First-principles data

DFT-HSE06 predicts that RhPS (P2₁3, No. 198) has a computed minimum direct band gap of 2.485 eV.
DFT (LDA) gives SnSi₄C₅ (P3m1, No. 156) a computed minimum direct band gap of 2.185 eV.
PET-MAD-S 1.6 (machine-learned potential) gives CaSr5As4 (P-3m1) an elastic constant C44 of 30.64 GPa, an isotropic Poisson ratio (VRH) of 0.296, a polycrystalline longitudinal sound velocity of 3.676 km s⁻¹, a transverse wave speed cT in a polycrystalline solid of 1.980 km s⁻¹ and an elastic Debye temperature θD of 206.3 K.
DFT-r2SCAN predicts that RhPt2Zn (I-4m2) has a volume per atom of 14.4 Å^3/atom.